Calculated properties

cotunnite-type SrH2 in Pnma / optB88-vdW / formation energy: -0.68 eV per atom; vs measured: formation enthalpy = -179.9 kJ/mol (298 K)
calcium silicon nitride (CaSiN2) in Pbca, #61 / r²SCAN+D4 / formation energy: -1.49 eV per atom